DFT results

crystal  space group  case  method  remark  result
(0001)-oriented cobalt surface  P6/mmm  t_film = 11.2 Å  DFT (LDA)  -  net spin moment 1.59 μ_B/atom
Sc2ZnAl  P4/mmm  Y_Sc defect, 6.25% Y substitution  OFR2  -  DOS near EF (about ±0.4 eV) 0.606 states/eV per atom
Ga4Se3S  C2/m  nanosheet, thickness 1 layer  r2SCAN+D3(BJ)  -  cleaving energy 0.27 J/m2
Cu2FeAlO4  P-3m1  (11-20) surface, 7.0 Å film  r2SCAN+rVV10  doubtful: it includes the strain energy of another functional's geometry  surface energy 1.40 J/m2
potassium chromite  C2/m  -  LDA+U  -  maximum spin magnetic moment on a single atom 2.840 μB
Sr3Pd  Cmcm  -  DFT (r2SCAN)  -  DOS near EF (about ±0.4 eV) 0.688 states/eV per atom
Bi4S2TeSeCl4  Cm  -  HSE06+D3  -  ρ 5.657 g/cc; average distance from each atom to its closest neighbor 2.824 Å; cell parameter a 26.18 Å; unit cell dimension b 4.098 Å; c lattice constant 7.096 Å; angle β between the conventional lattice vectors a and c 105.7 degrees
BaCaCu2Si2  P-3m1  Al_Si defect, 1 out of 8  hybrid DFT (HSE06)  doubtful: it includes the strain energy of another functional's geometry  energy of substitution 0.52 eV
(001)-oriented TiVO4 surface  P2_1/m  t_film = 17.9 Å  HISS  -  maximum spin magnetic moment on a single atom 0.802 μB
NbSn2PtTe8  P2/m  -  r2SCAN+D3(BJ)  -  V/N 29.7 A^3/atom
InGaAl2N4  P-42c  -  PBEsol+D3(BJ)  -  theoretical widest DOS gap near the Fermi level EF 2.058 eV; theoretical occupied-unoccupied gap 2.058 eV
Hf6NiSe2  P31m  neutral H_i defect, 27-atom supercell, referenced to the pure elements  hybrid DFT (HSE06)  doubtful: it includes the strain energy of another functional's geometry  formation energy -0.21 eV
Mg8In6AlCd  I4/mmm  -  vdW-DF-cx  doubtful: it includes the strain energy of another functional's geometry  enthalpy of formation -0.10 eV per atom
Fe3Co4  -  thin (001)-oriented layer, roughly 10 Å in thickness, a {100} face of the cubic parent, outermost cobalt substituted with nickel  DFT (r2SCAN)  -  electron work function 4.43 eV
Hf6Zr2CN7  Pmmm  neutral V_Hf defect (site 1 of 4), 32-atom supercell  r2SCAN+SOC  -  DOS near EF (about ±0.4 eV) 0.241 states/eV per atom
InAlAsSb  P3m1  neutral In_As defect, 36-atom supercell  DFT (PBEsol)  doubtful  M_tot per cell 0.234 μB; maximum spin magnetic moment on a single atom 0.021 μB